DFT results

We ran DFT (r2SCAN) on substitutional Ti on the Ca site (Ti_Ca) in tetragonal Ca1 Ge2 Pt1 Zn1 (space group I-4m2, #119) (1 out of 5) and found that its unit cell dimension a is 4.093 Å, its cell parameter along the c axis is 10.73 Å, its average bond length at the dopant site (16 nearest neighbors) is 3.239 Å and its relative change in volume per atom is -3.130 %. When substitutional Al on the Ta site (Al_Ta) in wolframite-type scandium orthotantalate (space group P2/c, #13) (1 out of 4) is calculated with hybrid DFT (HSE06), the unit cell dimension a is 4.758 Å, the b lattice parameter is 5.671 Å, the cell parameter along the c axis is 5.096 Å, the average bond length at the dopant site (6 nearest neighbors) is 1.911 Å and the relative change in volume per atom is -1.398 %. We ran DFT (r2SCAN) on CaLa2Si2 (space group P4/mbm) and found that its unit cell dimension a is 7.817 Å and its cell parameter along the c axis is 4.534 Å. When CaYRh4Ge4 (space group Cmmm) is calculated with DFT (r2SCAN), the unit cell dimension a is 5.838 Å, the b lattice parameter is 5.840 Å and the cell parameter along the c axis is 10.33 Å. We ran hybrid DFT (HSE06) on rhombohedral Ba4 Ni1 O6 (space group R-3c, #167) and found that its unit cell dimension a is 10.07 Å and its cell parameter along the c axis is 12.61 Å. When substitutional P on the N site (P_N) (next to 1 In, 3 Sc and 2 Y) in orthorhombic In3 N8 Sc3 Y2 (space group Cmm2, #35) (1 out of 16) is calculated with DFT (r2SCAN), the unit cell dimension a is 6.759 Å, the b lattice parameter is 9.343 Å, the cell parameter along the c axis is 6.707 Å, the average bond length at the dopant site (6 nearest neighbors) is 2.513 Å and the relative change in volume per atom is 4.066 %. When substitutional Mn on the Si site (Mn_Si) (site 1 of 2) in hexagonal dipalladium silicide (space group P-62m, #189) (doped with 16.7% manganese) is calculated with DFT (r2SCAN), the unit cell dimension a is 6.449 Å, the cell parameter along the c axis is 3.613 Å, the average bond length at the dopant site (9 nearest neighbors) is 2.585 Å and the relative change in volume per atom is 2.498 %. We ran DFT (r2SCAN) on a sheet of Nb1 Te4 W1 and found that its unit cell dimension a is 3.621 Å, its average nearest-neighbor distance ⟨dNN⟩ is 2.744 Å, its height difference Δz between the highest and lowest atoms is 3.784 Å, its average distance from W to its 6 nearest neighbors is 2.747 Å and its average distance from Nb to its 6 nearest neighbors is 2.799 Å. When substitutional Ni on the Sn site (Ni_Sn) in D019 Ti₃Sn (space group P6₃/mmc, #194) (1 out of 6) is calculated with DFT (r2SCAN), the unit cell dimension a is 5.822 Å, the cell parameter along the c axis is 4.745 Å, the average bond length at the dopant site (12 nearest neighbors) is 2.843 Å and the relative change in volume per atom is -2.329 %. When substitutional As on the Se site (As_Se) in tetragonal Be1 Cu2 Se4 Si1 (space group I-42m, #121) (doped with 12.5% arsenic) is calculated with DFT (r2SCAN), the unit cell dimension a is 5.282 Å, the cell parameter along the c axis is 11.28 Å, the average bond length at the dopant site (4 nearest neighbors) is 2.301 Å and the relative change in volume per atom is -0.218 %. When Ga substituting for Si (site 1 of 2) in SnSiGe2 (space group P-4m2) (1 in 8) is calculated with DFT (r2SCAN), the unit cell dimension a is 4.125 Å, the cell parameter along the c axis is 23.45 Å, the average bond length at the dopant site (4 nearest neighbors) is 2.468 Å and the relative change in volume per atom is 0.462 %. When substitutional Te on the Cl site (Te_Cl) (site 3 of 4) in triclinic Cl4 Sr1 (space group P-1, #2) (1 out of 24) is calculated with DFT (r2SCAN), the unit cell dimension a is 5.356 Å, the b lattice parameter is 7.979 Å, the cell parameter along the c axis is 7.945 Å, the mean dopant–nearest-neighbour distance is 2.439 Å and the relative change in volume per atom is 2.626 %.